First-principles data

RPBE//r²SCAN+rVV10 gives the removal of one surface atom as SiCl(g) on initially bare Si(100), with buckled dimers (p(2×2)), after adsorbing 3.4 HCl per nm² (1.18 nm² cell) (remark: not checked against measurements; an upper bound) a ΔE_removal at the most favorable site found, with any ligands drawn from the surface of 5.22 eV.